Calculated properties

orthorhombic C4 Ru1 Sc3 (space group Immm, no. 71), r2SCAN-relaxed structure, a < b < c; HSE06 (remark: the lattice has imaginary phonons at 295 K in one or more functionals); mean Fermi velocity 4.54 ×10⁵ m/s
gas-phase reaction NbCl5 + SiH4 → NbHCl4 + SiH3Cl; ωB97M-V//PBE0-D3(BJ) in PySCF (remark: not checked against measurements); reaction enthalpy at 298 K 10.4 kJ/mol
OH-terminated amorphous HfO2 (6.7 OH nm⁻²), reaction HfCl4 → HfCl3* + Cl* at a full inhibitor layer of iodoethane (bound by EtI → C2H5* + I*; 1.7 per nm²), less one molecule per cell,, 10 Pa gas pressure, 1.19 nm² cell; transition-state theory on r²SCAN+rVV10 (remark: not checked against measurements; one patch of a glass that a learned potential made; with estimated vibrations); log10 of the prefactor of the reaction from the adsorbed state in s⁻¹ (250 °C) 12.6; log10 of the rate constant of the reaction from the adsorbed state in s⁻¹ (250 °C) -0.8
Ga-for-W substitution in a freestanding 2H-phase WSe2 monolayer; r²SCAN+rVV10 (remark: such values missed their lab check); transition level above valence band (-1/-2) 1.80 eV; transition level below conduction band (-1/-2) -0.10 eV; transition level relative to the vacuum level (-1/-2) -3.55 eV
tetragonal Ba1 Ge2 Rh2 (space group I4/mmm, no. 139), r2SCAN-relaxed structure; r2SCAN; mean Fermi velocity 6.34 ×10⁵ m/s
the aqueous cleavage of the Ge-H bond of Ge(SiH3)F2-H (a cluster model of SiGe) by HF, 3 further explicit waters, etchant at 1 mol/L, associative path; ωB97M-V/SMD//B3LYP-D4 (remark: this method missed its lab check; the change with temperature is unreliable; ωB97M-V's barriers for Ge and SiGe are far above those from measured etch rates); Gibbs energy barrier at 80 °C (largest rise from the reactants or any minimum reached first) 127.9 kJ/mol; log10 of the Eyring rate per bond in s⁻¹ (80 °C, 1 mol/L of etchant) -6.1
monoclinic Ga1 In1 O4 Zn1 (space group P2/m, no. 10), P_{O} defect, ordered-cation cell, O site, neighbours 2 Ga + 2 Zn, d_avg = 2.03 Å, M = 1 μB (q = 0), M = 0 μB (q = -1), metastable at q = -1; DD-r²SCAN (remark: one charge is never the lowest (negative U); such values missed their lab check); emission width at 0 K (hole capture at charge -1) 0.41 eV
slab model of the orthorhombic Pca21 Hf0.5Zr0.5O2 (110) surface (free-standing, 3 cation layers), spontaneous polarization along c, Hf/Zr/Hf/Zr plane sequence, bare slab; r²SCAN+rVV10 (remark: not checked against measurements); energy of the crystal that it was cut from relative to the bulk monoclinic (P21/c) phase 39.3 meV per cation